{"compound": "Co", "space_group": "P63/mmc", "system": "free-standing 1.19 nm thick (0001) film, 6 atomic layers, with 9.6 Cl atoms/nm² adsorbed in an ordered layer on the top face", "method": "r2SCAN on rescaled PBEsol geometries", "remark": "this method missed its lab check on elements' work functions", "(Φ_top + Φ_bottom)/2 [eV]": 4.86}
{"compound": "F adsorbed on clean Pd(111), coverage 1.3 nm⁻²", "system": "0.79 nm² cell", "method": "RPBE//r2SCAN+rVV10", "remark": "its electronic state is in doubt; r2SCAN+rVV10 missed its lab check on level shifts; r2SCAN+rVV10's magnetism here may be an artefact", "electronic work function [eV]": 5.32, "ΔΦ relative to the unmodified surface [eV]": 0.30}
{"compound": "initially bare Nb(110), after adsorbing 9.8 H per nm²", "system": "0.92 nm² cell", "method": "rev-vdW-DF2//r2SCAN+rVV10", "remark": "r2SCAN+rVV10 missed its lab check on level shifts", "electronic work function [eV]": 4.59, "ΔΦ relative to the unmodified surface [eV]": -0.13}
{"compound": "CoSi", "space_group": "P213", "system": "freestanding 0.76-nm-thick (111)-oriented thin film, 12 atomic layers, unlike faces with the top one Co-terminated and cut 0.71 Å above the next Si layer, with 3 F atoms/nm² adsorbed in an ordered layer on the top face", "method": "DFT-r2SCAN", "remark": "this method missed its lab check on elements' work functions; magnetic here, unlike the bulk, perhaps spuriously", "(Φ_top + Φ_bottom)/2 [eV]": 5.12}
{"compound": "AuAl2", "space_group": "Fm-3m", "system": "freestanding 1.49-nm-thick (110)-oriented thin film, 7 atomic layers", "method": "DFT-r2SCAN", "remark": "this method missed its lab check on elements' work functions", "workfunction ϕ [eV]": 4.67}
{"compound": "Cu2Al3", "space_group": "P-3m1", "system": "freestanding 1.43-nm-thick (11-20)-oriented thin film, 7 atomic layers", "method": "PBEsol on rescaled r2SCAN geometries", "remark": "this method missed its lab check on elements' work functions", "workfunction ϕ [eV]": 4.52}
{"compound": "adlayer of Me-amd on Al/Cu-terminated θ-CuAl2(101)", "system": "1.88 nm² cell, Me-amd: N,N'-dimethylacetamidinate", "method": "rev-vdW-DF2", "work function at an adsorbate density of 0.5 nm⁻² [eV]": 3.85, "Bader net charge per adsorbed species (mean) at 0.5/nm² [e]": -0.93, "work function at an adsorbate density of 1.1 nm⁻² [eV]": 3.31, "Bader net charge per adsorbed species (mean) at 1.1/nm² [e]": -0.96, "work function at an adsorbate density of 2.1 nm⁻² [eV]": 2.54, "Bader net charge per adsorbed species (mean) at 2.1/nm² [e]": -0.99}
{"compound": "CoSi2", "space_group": "Fm-3m", "system": "freestanding 1.13-nm-thick (110)-oriented thin film, 6 atomic layers, with 5 Cl atoms/nm² adsorbed in an ordered layer on the top face", "method": "DFT-r2SCAN", "remark": "this method missed its lab check on elements' work functions", "(Φ_top + Φ_bottom)/2 [eV]": 4.97}